Computed values

* α-Al₂O₃ (space group R3̄c, no. 167), Mo_Al, charge 0, spin 3/2, about C3 symmetry, nucleus: Al with 6 O at 1.84 to 1.98 Å, 3.53 Å from the atom with the most spin, mean of 3 alike: hybrid DFT (HSE06) (remark: the isotropic part lacks core polarization) principal ²⁷Al hyperfine coupling of smallest magnitude 3.58 MHz, ²⁷Al principal hyperfine constant A_ii (middle in magnitude) 3.67 MHz, ²⁷Al principal hyperfine constant A_ii (largest in magnitude) 5.45 MHz